Calculated properties

theta-Al2O3 (C2/m), Ga on Al's site next to a vacancy of O, charge -1, spin 1/2, on the Al site with 4 O at a mean 1.77 Å and the O site with 3 Al at a mean 1.79 Å, about C1 symmetry, nucleus: O with 2 Al at 1.80 to 1.84 Å and 1 Ga at 1.91 Å, 4.36 Å from the atom with the most spin by HSE06 hybrid DFT => ¹⁷O hyperfine coupling (Axx + Ayy + Azz)/3 -62.9 MHz, anisotropic ¹⁷O hyperfine coupling constant b (A∥ = a + 2b) -6.24 MHz, nuclear quadrupole coupling constant of ¹⁷O 2.64 MHz, quadrupolar asymmetry parameter ηQ 0.36, Voronoi spin population of the atom 0.042 electrons, s-orbital spin population in the atom's PAW sphere 0.007 electrons
aqueous Ti–N bond scission via acid hydrolysis with H3O⁺ in a TiF3-NH2 cluster representing the oxidized surface of titanium nitride, 3 additional explicit water molecules, 1 M etchant, hydrolysis by ωB97M-V/SMD//B3LYP-D4 (remark: this method missed its lab check; the change with temperature is unreliable; the metal has fewer neighbors than in many solids, so may react far more easily than its film; the metal may hold too few waters; ωB97M-V's barriers on metals are below measured ones) => Gibbs energy of activation at 80 °C taken as the largest increase from the reactants or any preceding minimum 60.1 kJ/mol, log10 of the pseudo-first-order Eyring rate constant per bond in s⁻¹ at 80 °C and 1 mol/L etchant 4.0, Gibbs energy of activation at 160 °C taken as the largest increase from the reactants or any preceding minimum 59.4 kJ/mol, log10 of the pseudo-first-order Eyring rate constant per bond in s⁻¹ at 160 °C and 1 mol/L etchant 5.8